Computed values

1. low-density a-InGaZnO4 (ρ = 5.24 g/cm³), O atom (bonded to 2 In, 1 Ga and 1 Zn at 1.93 to 2.26 Å), defect-free, quenched sample 5: r²SCAN (remark: such values missed their lab check; a learned potential made the glass) quadrupole coupling C_Q of ¹⁷O 2.41 MHz, field-gradient asymmetry η 0.63